{"formula": "clean TiN(100)", "case": "C atom (bonded to O and Ru, and to Ti of the surface; one of 2 alike) of intact adsorbed RuCpEt(CO)2, coverage 0.86 per nm²", "xc": "PBEsol ΔSCF on r2SCAN+rVV10 geometries", "remark": "not checked against measurements", "core-level C 1s binding-energy shift (relative to C bonded to O and Ru in gaseous RuCpEt(CO)2, after adding the adsorbate-free surface's work function) [eV]": -4.27}